DFT results

HISS run on Al4 Ni3 Pt1(100) surface (I4/mmm), slab thickness = 4.1 Å finished: WF = 4.9 eV
HISS+SOC run on Cu1 La1 Se3 Sr1(010) surface (P2₁/m), slab thickness = 10.3 Å (remark: doubtful: it includes the strain energy of another functional's geometry) finished: surface energy per unit area = 0.7 J/m2
r²SCAN+rVV10 run on CsIBrF (I4/mmm) finished: V/N = 34 A^3/atom
r²SCAN+rVV10 run on Co1 Si1 V1(11-20) surface (R-3m), slab thickness = 3.7 Å (remark: doubtful: it includes the strain energy of another functional's geometry) finished: surface energy per unit area = 2.4 J/m2
PET-OMat-S (machine-learned potential) run on ordered In₀.₂Ga₀.₈N (P1) finished: V/N = 13 A^3/atom
OFR2 run on Al1 La3 Mg1, (001) thin film, ~11 Å thick ({110} of the parent tetragonal lattice) finished: WF = 3.2 eV
HISS run on Cu4 Ge1 P3 Sr2 (P-4m2) finished: mean density of states in a window of roughly ±0.4 eV centred on E_F = 0.224 states/eV per atom
HSE12s run on Mo5 Nb5 Si6 (P1), neutral Vac_{Si} (site 4 of 5), 32 atoms/cell finished: mean density of states in a window of roughly ±0.4 eV centred on E_F = 0.463 states/eV per atom
WC run on Hf1 O1 Zr1(11-20) surface (P3m1), slab thickness = 6.5 Å finished: WF = 2.5 eV
HISS run on Zn4SSeTe2 (R3m), Sb substituting for Zn (next to 3 S and 1 Te), 1 in 16 finished: computed largest E_g near the Fermi energy = 1.004 eV, computed HOMO-LUMO gap = 1.004 eV, M_tot per cell = 1 Bohr magnetons, highest spin moment of any atom = 0.352 Bohr magnetons
DD-RSH-CAM run on ordered FrCl₀.₂₅Br₀.₇₅ (Pm-3m), neutral Brᵢ, 32 atoms/cell finished: computed largest E_g near the Fermi energy = 3.731 eV, computed HOMO-LUMO gap = 2.726 eV, M_tot per cell = 1 Bohr magnetons, highest spin moment of any atom = 0.517 Bohr magnetons
HSE06 hybrid DFT run on Cu6 Pd6 Y1 (C2/m), In_{Pd} (site 3 of 3), 1/12 substitution finished: mean density of states in a window of roughly ±0.4 eV centred on E_F = 0.268 states/eV per atom